First-principles data

Formula	Symmetry	System	Functional	Remark	Result
OH-covered monoclinic HfO$_{2}$(-111) (2.3 terminal OH nm⁻², 2.3 bridging OH nm⁻²)	-	band of the C-C stretch of CH3 bonded to C (mixed with the C-C stretch of CH2 bonded to C and Si; one mode per cell) at the reacting site after the step O-H* + Si(nPr)Cl3 → O-Si(nPr)Cl2* + HCl, cell area 1.3 nm²	PBEsol	the product may have lower forms	mean length of the bonds involved in the stretch 1.523 Å
diamond cubic Si	Fd-3m	silver on a lattice site neighboring the hydrogen interstitial (Ag$_{Si}$–H$_{i}$), charge 0, spin 1, about C3v symmetry, nucleus: Si with 4 Si at 2.34 to 2.36 Å, 3.71 Å from the atom with the most spin, mean of 9 alike	DD-PBE0 on HSE06 geometries	not fully relaxed	spin-up minus spin-down electron count in the atom's Voronoi cell 0.030 electrons
wurtzite GaN	P63mc	Be on Ga's site next to a vacancy of N, in its lowest form at each charge	HSE06	not checked against measurements	P$_{min}$ (q = 0), lowest principal value of the elastic dipole tensor P$_{ij}$ (P > 0 for expansion) -14.3 eV; middle principal value of the elastic dipole tensor P$_{ij}$ at q = 0 (positive = expands the crystal) -14.3 eV; largest eigenvalue of the defect force-dipole tensor at charge 0 (positive when the defect expands the lattice) -2.1 eV
amorphous SiO2 with 4.1 OH per nm²	-	reaction O-H* + O-Ti(C5H5)(NMe2)2* → (O)2Ti(C5H5)(NMe2)* + HNMe2 (later ligand exchange; following O-H* + TiCp(NMe2)3 → O-Ti(C5H5)(NMe2)2* + HNMe2; the grafted Ti is bonded to one O of the surface), 1.45 nm² cell	r²SCAN+rVV10	this method missed its lab check on barriers; one patch of a glass that a learned potential made	E$_{a}$ 0.31 eV; reverse barrier from the adsorbed products 0.75 eV; overall barrier height including desorption, max(E$_{j}$ − E$_{i}$) over all states i and later states j 0.49 eV
loss of one F atom from adsorbed IrF$_{6}$ to the Ir(211) surface, leaving IrF$_{5}$* and F*, at a NH precoverage of 7.3 per nm²	-	surface cell area 1.09 nm²	RPBE//rev-vdW-DF2	the layer rearranges into a higher form than its reference, and a lower one may exist	apparent activation barrier, referenced to the gas-phase reactant -0.59 eV
N on Si's site near the interface of Si4O5N2 on Si(001)	-	3.9 Å into the Si from interface 1	HSE06	one site in one model; shallow levels aren't counted	thermodynamically stable charge state with the Fermi level at the Si valence band maximum 1 e; charge state of lowest formation energy at the Si conduction band minimum -1 e
hydroxylated α-Al2O3(0001), with 15.3 bridging OH per nm²	-	F atom (in F4P; bonded to P; F-P 1.59 Å; one of 2 alike) of reacted PF5 (split into F4HOP (with OH from the slab, with no bond to the surface) and F (on Al)), coverage 0.73 per nm²	PBEsol ΔSCF on r²SCAN+rVV10 geometries	not checked against measurements; other products may be lower	F 1s CLS relative to gas-phase PF$_{5}$ (F bonded to P, averaged over 5 atoms) -3.31 eV
oxidation of In(OH)$_{2}$(H$_{2}$O)-AsH$_{2}$ (cluster representation of InAs) at its In–As bond by the aqueous H$_{2}$O$_{2}$/H$_{3}$O⁺ system	-	multi-step oxidation pathway, 3 extra explicit waters, 1 mol L⁻¹ pre-associated etchant	ωB97M-V/SMD//B3LYP-D4	this method missed its lab check; the change with temperature is unreliable; B3LYP-D4 and ωB97M-V disagree, so the saddle may be misplaced; probably too high, as this functional overestimates saddles with a long O-O bond; the metal has fewer neighbors than in many solids, so may react far more easily than its film; the metal may hold too few waters; ωB97M-V's barriers on metals are below measured ones	largest free energy barrier at 80 °C measured from the reactants or any preceding minimum 107.6 kJ/mol; log10 of the per-bond transition state theory rate in s⁻¹ at 80 °C with 1 M preformed etchant complex -3.0
tellurantimony (Sb$_{2}$Te$_{3}$)	-	palladium dopant on an antimony site (Pd$_{Sb}$)	r²SCAN+rVV10 with HSE06 band edges	an unsure finite-size correction; spin-orbit coupling matters here, and is left out; less sure for a partly filled d or f shell; a charge may not be stable; a lower state may be missing; this method missed its lab check	(-/3-) charge transition level above the VBM 0.26 eV; (-/3-) charge transition level below the CBM 0.17 eV
reaction Rh(EtCp)(chd)* → Rh(EtCp)* + chd* on Rh(111) precovered with 1.3 (EtCp) per nm²	-	1.57 nm² cell, chd: 1,3-cyclohexadiene	harmonic transition-state theory on RPBE//rev-vdW-DF2	a lower path may have been missed; only an estimate, as no saddle converged; may be too fast, as any rise to the separated fragments isn't counted	log10 of the reactive sticking probability at 300 °C, assuming no blocking by the layer -43.8
(2×1)-reconstructed Si$_{0.5}$Ge$_{0.5}$(100) surface with one H bonded to each dimer atom and 3.3 HF per nm² added afterward	-	recoil ejection of F from the surface, T = 0 K, cell area A = 1.22 nm², outward recoil ⊥ surface, outermost F bound to 1 surface Si	HSE06 on r²SCAN geometries	not checked against measurements	energy to remove a neutral F atom to infinity without relaxation 6.57 eV
Co(0001) (clean surface)	-	surface Co atom (bonded to 9 Co, and to Cl and Sn of the adsorbate; 0.1 Å above the adsorbate-free surface's top heavy atom) beside reacted SnCl4 (split into Sn (on Co) and 4 × Cl (on Co)), surface concentration Γ = 1.19 nm⁻²	RPBE ΔSCF on r²SCAN+rVV10 geometries	its lab check passed, but had no case like this; its calibration, in a metal, may not carry over; other products may be lower; about the mean of a spin-split line	binding energy of the Co 2p3/2 photoemission line (zero at the Fermi level, calibrated using one measured line) 778.09 eV